First-principles data

H/Ge(110) at a coverage of one H on every top-layer Ge atom, etch step (*Ge)(*GeH)2GeH + H(g) → (*GeH)2GeH2 + *Ge• (H• breaking the Ge-Ge back bond), periodic slab with a lateral area of 1.36 nm² by r²SCAN+rVV10 -> length of the new Ge-H bond in the product 1.54 Å